Simulation summary

1. Zr2TiS4Se2 (space group Cm), sheet, 1 layer: rVV10 valence band maximum below the vacuum level 5.98 eV